O vacancy in the interfacial region of orthorhombic HfO$_2$(100) on amorphous SiO$_2$, mixed Hf/Si coordination (1 Hf, 1 Si), 0.6 Å inside a-SiO$_2$ from interface 1 / DFT-HSE06 (remark: one site in one model; a metastable level; this method missed its lab check) / CTL (+2/+1) relative to the o-HfO$_2$ VBM 4.13 eV / (+2/+1) defect level below E$_C$ of o-HfO$_2$ 1.90 eV / thermodynamic transition level ε(+2/+1) relative to the valence band maximum of amorphous SiO$_2$ 4.68 eV / CTL (+2/+1) depth below the a-SiO$_2$ CBM 2.79 eV / CTL (+1/0) relative to the o-HfO$_2$ VBM 2.76 eV / (+1/0) defect level below E$_C$ of o-HfO$_2$ 3.27 eV
O vacancy in the interfacial region of orthorhombic HfO$_2$(100) on amorphous Al$_2$O$_3$, mixed Al/Hf coordination (2 Al, 2 Hf), 0.1 Å inside a-Al$_2$O$_3$ from interface 2 / DFT-HSE06 (remark: one site in one model; a lower structure may be missing; this method missed its lab check) / CTL (+2/0) relative to the o-HfO$_2$ VBM 4.24 eV / (+2/0) defect level below E$_C$ of o-HfO$_2$ 1.79 eV / thermodynamic transition level ε(+2/0) relative to the valence band maximum of amorphous Al$_2$O$_3$ 3.75 eV / CTL (+2/0) depth below the a-Al$_2$O$_3$ CBM 1.69 eV